DFT results

Crystal	Symmetry	Case	Theory	Result
Zr4PtIn2Ga	I4/mmm	-	PBEsol	electronic DOS in a window of about ±0.4 eV centered on the Fermi energy 0.696 states/eV per atom
TaNb2W5	Amm2	-	TASK	electronic DOS in a window of about ±0.4 eV centered on the Fermi energy 0.493 states/eV per atom
Be8HfTa3	Fmmm	-	r²SCAN+SOC	electronic DOS in a window of about ±0.4 eV centered on the Fermi energy 0.332 states/eV per atom
NaBa3Ta2O9	P-3m1	-	r2SCAN	electronic DOS in a window of about ±0.4 eV centered on the Fermi energy 0.641 states/eV per atom
Si6CSn4Ge	P1	-1.5% equibiaxial strain in (010), other strain components zero	PBEsol	electronic DOS in a window of about ±0.4 eV centered on the Fermi energy 0.110 states/eV per atom; E_strained − E_unstrained 5.993 meV atom⁻¹; mean in-plane stress (negative in compression) -2.955 GPa
RuPtAl2	P4/mmm	P4/mmm order with 67% unlike pairs	HSE06	electronic DOS in a window of about ±0.4 eV centered on the Fermi energy 0.114 states/eV per atom
TiCo6Si5	Cmmm	-	HSE06	electronic DOS in a window of about ±0.4 eV centered on the Fermi energy 0.158 states/eV per atom; degree of spin polarisation around EF 97.26 %; maximum spin magnetic moment on a single atom 1.246 μB
Sc6Bi2SbSe3	C2/m	-	r²SCAN+SOC	electronic DOS in a window of about ±0.4 eV centered on the Fermi energy 0.503 states/eV per atom
TiCoSi	Pnma	at p = 8 GPa	LDA	electronic DOS in a window of about ±0.4 eV centered on the Fermi energy 0.745 states/eV per atom
Fe4Ir8In3Ga	Pm-3m	-	PBEsol	electronic DOS in a window of about ±0.4 eV centered on the Fermi energy 0.877 states/eV per atom; degree of spin polarisation around EF -66.27 %; maximum spin magnetic moment on a single atom 3.230 μB
Nb2CoIrNi8	P-4m2	-1.6% uniaxial strain along [100]	PBEsol	electronic DOS in a window of about ±0.4 eV centered on the Fermi energy 1.083 states/eV per atom; degree of spin polarisation around EF -26.81 %; maximum spin magnetic moment on a single atom 1.427 μB; E_strained − E_unstrained 3.281 meV atom⁻¹; uniaxial stress σ (positive in tension) -5.492 GPa
BaPb3	R-3m	[0001] axis strained uniaxially by +1.5%	r2SCAN	electronic DOS in a window of about ±0.4 eV centered on the Fermi energy 0.474 states/eV per atom; uniaxial stress σ (positive in tension) 0.795 GPa
Zr5S8	R-3m	-	LDA	electronic DOS in a window of about ±0.4 eV centered on the Fermi energy 0.390 states/eV per atom
YTiAu6	P1	-	r2SCAN	electronic DOS in a window of about ±0.4 eV centered on the Fermi energy 0.475 states/eV per atom
W6CoPtNi4	Amm2	under biaxial strain of -1.5% in the (100) plane	LDA	electronic DOS in a window of about ±0.4 eV centered on the Fermi energy 0.788 states/eV per atom
TaNbC2	C2/m	R-3m order	r2SCAN	electronic DOS in a window of about ±0.4 eV centered on the Fermi energy 0.320 states/eV per atom; relative energy E_rel (reference: Cm ordering) -0.135 meV atom⁻¹